First-principles data

* a single Ru adatom on one layer of pseudomorphic Rh on Cu(111): r2SCAN+rVV10 (remark: not checked against measurements; functionals disagree on its spin; the slab's magnetism may be an artefact; the added element's arrangement is assumed) activation energy for adatom hopping along the easiest direction 0.064 eV
* single Cu adatom on one pseudomorphic layer of Ir grown on Ru(0001): r2SCAN+rVV10 (remark: not checked against measurements; the added element's arrangement is assumed) activation energy for adatom hopping along the easiest direction 0.135 eV
* single Co adatom on the Mo(110) surface whose outermost layer is one-quarter Al: r2SCAN+rVV10 (remark: not checked against measurements; functionals disagree on its spin; the added element's arrangement is assumed) activation energy for adatom hopping along the easiest direction 0.607 eV
* a single Rh adatom on Rh(111) with Cr in a quarter of its top layer: r2SCAN+rVV10 (remark: not checked against measurements; the program warned about an electronic state; the added element's arrangement is assumed) activation energy for adatom hopping along the easiest direction 0.209 eV
* V adatom on Co(0001): RPBE (remark: the same calculation in r2SCAN+rVV10 missed its lab check on barriers; functionals disagree on its spin) activation energy for adatom hopping along the easiest direction 0.202 eV
* single C adatom on clean TaC(100): r2SCAN+rVV10 (remark: this method missed its lab check on barriers) activation energy for adatom hopping along the easiest direction 0.854 eV
* Cu adatom on Mg(0001): RPBE (remark: the same calculation in r2SCAN+rVV10 missed its lab check on barriers) activation energy for adatom hopping along the easiest direction 0.028 eV
* a single W adatom on W(110) with Ru in a quarter of its top layer: DFT-PBEsol (remark: not checked against measurements; the added element's arrangement is assumed) activation energy for adatom hopping along the easiest direction 1.330 eV
* a single Ti adatom on Ir(111): RPBE (remark: the same calculation in r2SCAN+rVV10 missed its lab check on barriers) activation energy for adatom hopping along the easiest direction 0.397 eV
* single copper adatom on tantalum (110) subjected to 3% in-plane biaxial compression: RPBE (remark: not checked against measurements) activation energy for adatom hopping along the easiest direction 0.271 eV
* individual Cu adatom on a bare (100)-oriented cubic TaN substrate with structural distortion: r2SCAN+rVV10 (remark: this method missed its lab check on barriers; the slab's magnetism may be an artefact; a soft, vacancy-free slab, unlike the real crystal) activation energy for adatom hopping along the easiest direction 0.049 eV, second-lowest directional hopping barrier for surface diffusion 0.294 eV
* single H adatom on 1L-WSe2: r2SCAN+rVV10 (remark: this method missed its lab check on barriers) activation energy for adatom hopping along the easiest direction 1.367 eV